Q: What does r²SCAN give for a neutral vacant O site (Va_O) in double perovskite barium zinc tungstate (40-atom cell, chemical potentials of the pure elements)?
A: The formation energy is 5.70 eV.

Q: What does r2SCAN+rVV10 give for a neutral Se-on-Bi antisite (Se_Bi) (next to 3 S and 3 Se) in monoclinic ordered BiSbS1.5Se1.5 (space group Cm, No. 8) (30-atom cell, chemical potentials of the pure elements) (remark: doubtful: it includes the strain energy of another functional's geometry)?
A: The formation energy is 2.05 eV.

Task: estimate the PET-OMat-S (machine-learned potential) result for a neutral vacant Sc site (Va_Sc) in cubic Sc3TiN4 (space group Pm-3m, No. 221) (32-atom cell, chemical potentials of the pure elements).
Answer: formation energy 5.89 eV

Task: estimate the PET-OMat-S (machine-learned potential) result for a neutral Si-on-Ge antisite (Si_Ge) (site 4 of 10) in monoclinic ordered Ge0.625Si0.375 (space group Cm, No. 8) (32-atom supercell, Ge-rich conditions).
Answer: formation energy -0.05 eV

Measurements on Si (Fd-3m) find a vacancy formation energy of 3.85 eV (neutral vacancy).
Task: estimate the SevenNet-0 (machine-learned potential) result for a neutral Si vacancy in Si (space group Ia-3) (32-atom cell, from the pure elements).
Answer: formation energy 1.15 eV

Q: What does WC give for a neutral vacant Ga site (Va_Ga) (site 2 of 3) in trigonal InGa3Al2N6 (space group P3m1, No. 156) (36-atom cell, chemical potentials of the pure elements) (remark: doubtful: it includes the strain energy of another functional's geometry)?
A: The formation energy is 7.29 eV.

Q: What does GGA-PBE give for a neutral Nb-on-Ta antisite (Nb_Ta) in trigonal TaNbC (space group P3m1, No. 156) (27-atom cell, chemical potentials of the pure elements)?
A: The formation energy is 0.14 eV.

Q: What does GGA-PBEsol give for a neutral P-on-Ga antisite (P_Ga) (next to 4 P) in cubic ordered GaP0.5As0.5 (space group F-43m, No. 216) (32-atom cell, chemical potentials of the pure elements)?
A: The formation energy is 2.58 eV.

Task: estimate the GGA-PBE result for a neutral O interstitial in ScIn2Al3N6 (space group P3m1) (36-atom cell, from the pure elements) (remark: doubtful: it includes the strain energy of another functional's geometry).
Answer: formation energy -0.74 eV

Task: estimate the DFT-LDA result for a neutral vacant Ba site (Va_Ba) (8-fold site) in tetragonal Ba3GeO5 (space group I4/mcm, No. 140) (36-atom cell, chemical potentials of the pure elements).
Answer: formation energy 7.55 eV

Task: estimate the PET-OMAD-S (machine-learned potential) result for neutral Cu in an interstitial position (Cu_i) in hexagonal TaMoSe4 (space group P-6m2, No. 187) (24-atom cell, chemical potentials of the pure elements) (remark: doubtful: it includes the strain energy of another functional's geometry).
Answer: formation energy 0.51 eV

Task: estimate the PET-OMat-S (machine-learned potential) result for a neutral vacant C site (Va_C) (site 1 of 8) in trigonal TiSiC2 (space group P3m1, No. 156) (48-atom cell, chemical potentials of the pure elements).
Answer: formation energy 0.69 eV

Q: What does DFT-LDA give for a neutral native N interstitial (N_i) in trigonal ZrTi2N3 (space group P-3m1, No. 164) (24-atom cell, chemical potentials of the pure elements) (remark: doubtful: it includes the strain energy of another functional's geometry)?
A: The formation energy is 3.66 eV.

Q: What does GGA-PBEsol give for a neutral Al-on-Ga antisite (Al_Ga) in rhombohedral ScGaAl2O6 (space group R3, No. 146) (40-atom cell, chemical potentials of the pure elements)?
A: The formation energy is -2.85 eV.

Q: What does GGA-PBEsol give for a neutral vacant Zr site (Va_Zr) in cubic Zr4Co7Si6 (space group Im-3m, No. 229) (34-atom cell, chemical potentials of the pure elements)?
A: The formation energy is 4.13 eV.

Q: What does GGA-PBEsol give for a neutral Mo-on-Se antisite (Mo_Se) (site 4 of 4) in orthorhombic ordered W0.25Mo0.75Se2 (space group Pmm2, No. 25) (24-atom cell, chemical potentials of the pure elements) (remark: doubtful: it includes the strain energy of another functional's geometry)?
A: The formation energy is 5.11 eV.

Q: What does r²SCAN give for a neutral N vacancy (site 3 of 6) in W3Mo5N8 (space group Cm) (32-atom cell, from the pure elements)?
A: The formation energy is 2.17 eV.

Task: estimate the SevenNet-0+D3(BJ) (machine-learned potential) result for a neutral Ti-on-Hf antisite in HfTiS4 (space group P-3m1) (24-atom cell, from the pure elements).
Answer: formation energy 0.84 eV

Task: estimate the DFT-LDA result for neutral Cu in an interstitial position (Cu_i) in tetragonal ordered Si0.5Ge0.5 (space group I-4m2, No. 119) (30-atom supercell, Si-rich conditions) (remark: doubtful: it includes the strain energy of another functional's geometry).
Answer: formation energy 1.46 eV

Q: What does DFT-LDA give for a neutral Ni-on-Zr antisite in Zr3Ni3Sb4 (space group I-43d) (40-atom cell, from the pure elements) (remark: doubtful: it includes the strain energy of another functional's geometry)?
A: The formation energy is 4.10 eV.

Q: What does GGA-PBEsol give for neutral Li in an interstitial position (Li_i) in titanium(IV) oxide-II (space group Pbcn, No. 60) (24-atom supercell, Ti-rich conditions)?
A: The formation energy is -0.98 eV.

Q: What does MACE-MPA-0 (machine-learned potential) give for neutral Li in an interstitial position (Li_i) in monoclinic ordered MgS0.25Se0.5Te0.25 (space group Cm, No. 8) (32-atom cell, chemical potentials of the pure elements)?
A: The formation energy is -0.21 eV.

Q: What does r²SCAN give for a neutral vacant Pb site (Va_Pb) in orthorhombic ScPb2TaO6 (space group Amm2, No. 38) (30-atom cell, chemical potentials of the pure elements)?
A: The formation energy is 4.43 eV.

Task: estimate the PBE+D3(BJ) result for a neutral Se vacancy in 2H-MoSe2 (space group P63/mmc) (24-atom cell, Mo-rich).
Answer: formation energy 2.14 eV

Task: estimate the SevenNet-0 (machine-learned potential) result for a neutral vacant La site (Va_La) in tetragonal LaAlSi (space group I41md, No. 109) (30-atom cell, chemical potentials of the pure elements).
Answer: formation energy 3.06 eV

Task: estimate the GGA-PBEsol result for a neutral vacant Cu site (Va_Cu) in NiAs-type SnCu (32-atom supercell, Cu-rich conditions).
Answer: formation energy 0.51 eV

Q: What does SevenNet-l3i5 (machine-learned potential) give for a neutral Cd interstitial in CdAs2 (space group I4122) (24-atom cell, As-rich)?
A: The formation energy is 0.61 eV.

Q: What does r²SCAN give for a neutral vacant Bi site (Va_Bi) (site 1 of 2) in monoclinic CaCdBi4O12 (space group Pm, No. 6) (36-atom cell, chemical potentials of the pure elements) (remark: doubtful: it includes the strain energy of another functional's geometry)?
A: The formation energy is 10.46 eV.

Q: What does r2SCAN+rVV10 give for a neutral vacant Hf site (Va_Hf) in Hf2CSn MAX phase (32-atom cell, chemical potentials of the pure elements) (remark: doubtful: it includes the strain energy of another functional's geometry)?
A: The formation energy is 4.00 eV.

Task: estimate the GGA-PBEsol result for a neutral vacant Al site (Va_Al) (site 3 of 5) in trigonal NbMoAl10 (space group P312, No. 149) (36-atom cell, chemical potentials of the pure elements).
Answer: formation energy 2.12 eV

Q: What does rVV10 give for a neutral vacant Cl site (Va_Cl) in β-anhydrous magnesium chloride (in-plane strain: +1% biaxial, plane: (0001), cell size: 27 atoms, μ_Mg at the Mg-rich limit)?
A: The formation energy is 1.57 eV.

Q: What does GGA-PBEsol give for a neutral vacant Sb site (Va_Sb) (next to 4 Al) in monoclinic ordered Ga0.4Al0.6As0.6Sb0.4 (space group Cm, No. 8) (30-atom cell, chemical potentials of the pure elements) (remark: doubtful)?
A: The formation energy is 2.66 eV.